Computed values

r²SCAN+rVV10 run on Cu₄ZnAl (C2/m, #12), gallium-on-zinc substitution (GaZn), sublattice concentration 1/6 finished: substitution energy E_sub = -0.06 eV
r²SCAN+D3(BJ) run on TiSn₄S₅Se₅ (P3m1, #156), phosphorus-on-selenium substitution (PSe) (site 3 of 5), sublattice concentration 1/15 finished: substitution energy E_sub = 2.07 eV
GGA-PBEsol run on LiZnBO3 (P-1), Ge substituting for B (site 2 of 2), 1 in 8 finished: substitution energy E_sub = 4.15 eV
r²SCAN run on BaInP (Pnma), Se substituting for P, 1 in 8 finished: substitution energy E_sub = -0.74 eV
PET-MAD-S 1.6 (machine-learned potential) run on skippenite (Bi₂Se₂Te) (R3̄m, #166), bromine-on-selenium substitution (BrSe), sublattice concentration 1/14 (remark: doubtful: it includes the strain energy of another functional's geometry) finished: substitution energy E_sub = -0.49 eV
r²SCAN run on Pb₆S₅Te (P2/m, #10), antimony-on-tellurium substitution (SbTe), sublattice concentration 1/4 (remark: doubtful) finished: substitution energy E_sub = 1.39 eV
MS0 run on Mg₃SSe₂ (Cc, #9), chlorine-on-sulfur substitution (ClS), sublattice concentration 1/6 (remark: doubtful: it includes the strain energy of another functional's geometry) finished: substitution energy E_sub = 2.10 eV
MS0 run on ordered NbWS₃.₅Te₀.₅ (P3m1, #156), scandium-on-tungsten substitution (ScW) (site 2 of 2), sublattice concentration 1/6 (remark: doubtful: it includes the strain energy of another functional's geometry) finished: substitution energy E_sub = -1.28 eV
GGA-PBEsol run on NbSi₄C₅ (P3m1, #156), bismuth-on-niobium substitution (BiNb), sublattice concentration 1/7 finished: substitution energy E_sub = 3.16 eV
r²SCAN run on Sc₅Sb₃S (P3̄1m, #162), chlorine-on-sulfur substitution (ClS), sublattice concentration 1/6 finished: substitution energy E_sub = 0.80 eV
HSE run on Pd3Bi2MnO8 (P-1), Pb substituting for Bi, 1 in 4 (remark: doubtful: it includes the strain energy of another functional's geometry) finished: substitution energy E_sub = 0.33 eV
BEEF-vdW run on Sc₄As₃Te (P6₃/mmc, #194), phosphorus-on-arsenic substitution (PAs) (site 1 of 2), sublattice concentration 1/18 (remark: doubtful: it includes the strain energy of another functional's geometry) finished: substitution energy E_sub = -0.31 eV
r²SCAN+SOC run on Y₃Sc₂GaN₆ (Cm, #8), phosphorus-on-nitrogen substitution (PN) (next to 2 Ga, 3 Sc and 1 Y), sublattice concentration 1/18 (remark: doubtful: it includes the strain energy of another functional's geometry) finished: substitution energy E_sub = 0.50 eV
HSE run on B2 FeSi, copper-on-silicon substitution (CuSi), sublattice concentration 1/16 (remark: doubtful: it includes the strain energy of another functional's geometry) finished: substitution energy E_sub = 1.38 eV
r²SCAN run on TiS₃ (P2₁/m, #11), gold-on-titanium substitution (AuTi), sublattice concentration 1/8 (remark: doubtful: it includes the strain energy of another functional's geometry) finished: substitution energy E_sub = 5.96 eV
MACE-MPA-0 (machine-learned potential) run on Ca₂Y₃S₆ (C2/m, #12), nitrogen-on-sulfur substitution (NS) (site 2 of 2), sublattice concentration 1/18 finished: substitution energy E_sub = 1.37 eV
r²SCAN+rVV10 run on VMoRu (P4/nmm, #129), chromium-on-vanadium substitution (Cr_V), sublattice concentration 1/8 finished: substitution energy E_sub = 1.20 eV
HSE run on PtSSe, tellurium-on-selenium substitution (TeSe) (site 2 of 3) in a sheet, sublattice concentration 1/9 (remark: doubtful: it includes the strain energy of another functional's geometry) finished: substitution energy E_sub = 0.19 eV
GGA-PBEsol run on Pd₅Se₄ (P2₁/c, #14), sulfur-on-selenium substitution (SSe) (site 1 of 2), sublattice concentration 1/16 finished: substitution energy E_sub = -0.10 eV
r²SCAN+rVV10 run on CrB-type NiB, tin-on-nickel substitution (SnNi), sublattice concentration 1/12 finished: substitution energy E_sub = 5.36 eV
rVV10 run on Mo₃VS₄Te₄ (Pm, #6), arsenic-on-tellurium substitution (As_Te) (site 3 of 4), sublattice concentration 1/8 finished: substitution energy E_sub = 0.33 eV
SOGGA run on CaWO4 (C2/c), Zr substituting for Ca, 1 in 4 (remark: doubtful) finished: substitution energy E_sub = 1.42 eV
PET-MAD-S 1.6 (machine-learned potential) run on CuRhGe (P6̄2m, #189), tin-on-germanium substitution (SnGe) (next to 6 Cu and 3 Rh), sublattice concentration 1/9 (remark: doubtful: it relaxed to a cell whose proportions differ from the given one's by over 8%) finished: substitution energy E_sub = 0.58 eV
r²SCAN run on AgGaO2 (Pna21), Pb substituting for Ga, 1 in 8 finished: substitution energy E_sub = 3.49 eV